| Formula | Space group | Functional | Result |
|---|---|---|---|
| Sr2CuPtO6 | R-3 | hybrid DFT (HSE06) | largest absolute integrated magnetization in any Cu atomic sphere 0.96 μ_B; largest absolute integrated magnetization in any Pt atomic sphere 0.45 μ_B; largest absolute integrated magnetization in any O atomic sphere 0.24 μ_B |
| Y2AlSi2 | P4/mbm | DFT (r2SCAN) | V_zz(Y) 4.04 ×10²¹ V/m²; EFG asymmetry (Y) 0.72; V_zz(Al) -1.10 ×10²¹ V/m²; EFG asymmetry (Al) 0.00; Al quadrupolar coupling constant C_Q (absolute value) 3.91 MHz; highest Al NQR frequency 1.17 MHz |
| CaYRhGe2 | C2/m | DFT (r2SCAN) | average Bader volume of Ca 13.3 Å^3; average Bader volume of Y 17.0 Å^3; average Bader volume of Rh 24.0 Å^3; average Bader volume of Ge 25.4 Å^3 |
| Ba2PdCu | R3m | r²SCAN+rVV10 | CIE L* 69; CIE 1976 a* coordinate 7; CIE 1976 b* coordinate -1; chroma (C*_ab) 7 |
| indium antimonate (InSbO4) | I4_1md | DFT (r2SCAN) | number of electrons in occupied 5p states per Sb atom 1.1; band center ε_5p − E_VBM of occupied Sb states -4.71 eV; number of electrons in occupied 2p states per O atom 5.0; band center ε_2p − E_VBM of occupied O states -2.47 eV |
| CrOBr2 | Immm | r²SCAN+U+rVV10 | theoretical band gap of the insulating spin channel 2.13 eV |
| CsScF4 | Pmmn | DFT (r2SCAN) | ΔE_hull 0.0 meV atom⁻¹; cohesive energy (E_coh) 5.27 eV per atom; ρ 3.94 g/cm³ |
| HfTi2Pd2 | I4/mmm | DFT (r2SCAN) | orbital-resolved DOS at E_F for Hf 5d (eV⁻¹ per Hf atom) 1.09; orbital-resolved DOS at E_F for Ti 3d (eV⁻¹ per Ti atom) 0.55; orbital-resolved DOS at E_F for Pd 4d (eV⁻¹ per Pd atom) 0.21 |
| LaPd4Ga2 | P42/mnm | DFT (r2SCAN) | formation energy from the elements -0.78 eV per atom |
| Sc6RuCu5 | Cmmm | DFT (r2SCAN) | average interband ε₂ between 800 and 2500 nm 21 |
| BaOs(PO4)2 | C2/m | r²SCAN shifted to the HSE06 gap | n(0) 1.83; optical dielectric constant 3.36; real refractive index (589 nm) 1.92; long-wavelength Δn 0.033; optical anisotropy Δn (589 nm) 0.088; E_onset (direct absorption, α = 1/μm) 2.28 eV |
| Na2Mn2OSe2 | I4/mmm | DFT (r2SCAN) | antiferromagnetic-to-paramagnetic transition temperature 170 K; magnetic transition temperature from mean-field theory (MFT) 392 K; Curie-Weiss temperature θ_CW -749 K; bandwidth of spin-wave excitations 41 meV; fastest spin-wave speed 10 km s⁻¹ |
| Sc2WO6 | P321 | r²SCAN shifted to the HSE06 gap | n(0) 2.17; optical dielectric constant 4.72; real refractive index (589 nm) 2.24; long-wavelength Δn 0.040; optical anisotropy Δn (589 nm) 0.039; Abbe number 25 |
| 1T-platinum diselenide | - | r²SCAN+rVV10 | worst-axis ρ_0λ 210 ×10⁻¹⁶ Ω m² |
| zinc-blende lanthanum nitride | - | hybrid DFT (HSE06) | theoretical band gap 2.17 eV |
| K2SiSeS2 | C2/m | r²SCAN+rVV10 shifted to the HSE06 gap | n(0) 1.96; optical dielectric constant 3.83; real refractive index (589 nm) 2.02; long-wavelength Δn 0.137; optical anisotropy Δn (589 nm) 0.163; Abbe number 22 |